Calculated properties

orthorhombic SrPdIn₄ (No. 63), (112) face by DFT-r2SCAN → E_surf 0.72 J m⁻²
tetragonal BaNi₂P₂ (No. 139), (102) face, spin-restricted by DFT-r2SCAN → work function Φ 3.75 eV
monoclinic BiWSbO₆ (No. 5) by DFT-r2SCAN → κ_lat along the a axis at 300 K from the phonon Boltzmann equation in r2SCAN 1.68 W/m·K, κ_lat,b (300 K, BTE, r2SCAN) 2.98 W/m·K, lattice thermal conductivity along the c axis at 300 K (BTE, r2SCAN) 3.67 W/m·K, Λ at κ_cum/κL = 0.5 (r2SCAN phonon BTE, 300 K) 5.8 nm, average lattice thermal conductivity κL at 300 K without isotope scattering (Boltzmann transport equation, r2SCAN) 2.78 W/m·K, proportion of heat-carrying phonon scattering due to four-phonon interactions in an r2SCAN BTE calculation at 300 K 11.7 %
orthorhombic K₂PdO₂ (No. 71) by DFT-r2SCAN → atomic volume 16.1 Å^3/atom
mullite-type Bi₂Al₄O₉ by DFT-HSE06 → theoretical band gap 4.19 eV
Sc2Fe3Si (P63/mmc) by DFT-r2SCAN → bulk elastic modulus 126 GPa
orthorhombic La₃Pd₄Ge₄ (No. 71) by phonons alone in r²SCAN, at 300 K → conduction-electron mean free path at 300 K calculated with r2SCAN plus any correction for spin-orbit interaction 2.6 nm, ρph(300 K) from r2SCAN with any SOC correction 83.46 μΩ-cm
CuAl2-type Ta2Ni (I4/mcm), spin-orbit: if heavy by the bands' velocities (r²SCAN, with PBEsol's spin-orbit correction) → Drude plasma frequency from r2SCAN, SOC-corrected where applicable 3.71 eV
monoclinic LaRuGe₂ (No. 11) by DFT-r2SCAN → mass density 7.69 g/cm3, E_compound − E_competing phases 4 meV per atom, D(EF) 0.37 per eV per atom
HfV2O6 (Pbcn), temperature: 300 by DFT-HSE06 → relative weight of the four-phonon channel in the scattering of phonons that carry heat, from HSE06-based Boltzmann transport at 300 K 4.4 %, cutoff MFP giving half of the total lattice thermal conductivity at 300 K by the BTE with the HSE06 hybrid functional 12.7 nm
tetragonal CrSbO₄ (No. 109) by r²SCAN+U (remark: without scattering by spins) → κL along a at 300 K (BTE, r2SCAN+U) 36.57 W/m·K, b-axis lattice thermal conductivity κl at T = 300 K from Boltzmann transport theory at the r²SCAN+U level 36.57 W/m·K, κL along c at 300 K (r2SCAN+U, phonon BTE) 46.21 W/m·K, largest principal value of the r2SCAN+U BTE lattice thermal conductivity tensor at 300 K 46.21 W/m·K, orientation-averaged κph at 300 K with all elements monoisotopic (Boltzmann transport, r2SCAN with a Hubbard U correction) 40.25 W/m·K
tetragonal Tl₂AlF₅ (No. 123), (100) face by r²SCAN+rVV10 (remark: may be polar) → E_surf 0.80 J m⁻²
orthorhombic YTeBr (No. 59), temperature: 300 by HSE06+D3 → BTE-predicted c-direction phonon thermal conductivity κph at 300 K in HSE06 1.15 W/m·K
tetragonal CuMg₂InSe₄ (No. 121), temperature: 300 by r²SCAN+rVV10 → r2SCAN Boltzmann-transport lattice thermal conductivity κl along the best-conducting direction at 300 K 6.98 W/m·K, average lattice thermal conductivity κL at 300 K without isotope scattering (Boltzmann transport equation, r2SCAN) 6.69 W/m·K, proportion of heat-carrying phonon scattering due to four-phonon interactions in an r2SCAN BTE calculation at 300 K 21.3 %, Λ at κ_cum/κL = 0.5 (r2SCAN phonon BTE, 300 K) 89.9 nm, κ_lat along the a axis at 300 K from the phonon Boltzmann equation in r2SCAN 6.98 W/m·K, κ_lat,b (300 K, BTE, r2SCAN) 6.98 W/m·K
orthorhombic Th₅As₄Se (No. 71), (105) face by DFT-r2SCAN → work function Φ 2.99 eV
orthorhombic TmCo₂Ga₃ (No. 63), (130) face by DFT-r2SCAN → E_surf 1.39 J m⁻²
orthorhombic Cd₅Se₄S (No. 44) by r²SCAN+rVV10 → r2SCAN Boltzmann-transport lattice thermal conductivity κl along the best-conducting direction at 300 K 5.29 W/m·K
rhombohedral Y₄In₃ (No. 148) by DFT-r2SCAN → formation energy -0.55 eV atom⁻¹
trigonal Pb₂CdI₆ (No. 162) by HSE06+D3 → theoretical lowest direct bandgap 3.23 eV, theoretical Eg^SOC 2.41 eV, mass density 6.17 g/cm3, E_compound − E_competing phases 12 meV per atom
monoclinic MgMnP₂O₇ (No. 5) by r²SCAN+U → phonon mean free path at 50% cumulative lattice thermal conductivity at 300 K (BTE, r2SCAN+U) 2.9 nm, Γ_4ph/Γ_total of heat-carrying phonons at 300 K (r2SCAN+U, BTE) 24.3 %
Cr23C6-type Fe₂₃B₆ (No. 225) by DFT-r2SCAN → formation energy -0.12 eV atom⁻¹
hexagonal Hf₂Mn₃Ge (No. 194) by DFT-r2SCAN → net spin moment 0.00 μ_B/atom
monoclinic InSn₂S₄ (No. 12) by r²SCAN+rVV10 → formation energy -0.52 eV atom⁻¹
monoclinic Ag₃P₁₁ (No. 8) by DFT-r2SCAN → bulk elastic modulus 59 GPa
orthorhombic AuAsS (No. 29) by G0W0 from r²SCAN → electron energy at the onset of rapid impact ionization from G0W0 3.55 eV, theoretical Eg (G0W0, as used in the ionization rates) 0.90 eV, G0W0 electron lifetime at 15 eV above the CBM 0.53 fs
hexagonal GdZnSi (No. 187) by DFT-r2SCAN → theoretical band gap 0.00 eV
rhombohedral NaSb₂Te₄ (No. 166) by r²SCAN+rVV10 → modulus of rigidity 14 GPa, elastic modulus 37 GPa
tetragonal HgBeS₂ (No. 122) by DD-r²SCANH with spin-orbit coupling → theoretical band gap 2.81 eV
SrCu5P3 (Cmcm) by DFT-r2SCAN → atomic volume 15.1 Å^3/atom
monoclinic NaPH₂ (No. 15) by Boltzmann equation in r²SCAN+rVV10 → mean ratio of phonon line width to phonon frequency at 300 K (DFT-BTE, r2SCAN) 44.10 %
tetragonal HfNbSn (No. 139) by DFT-r2SCAN → atomic volume 20.8 Å^3/atom
monoclinic Ag₂CdSnSe₃S (No. 8) by DFT-r2SCAN → net spin moment 0.00 μ_B/atom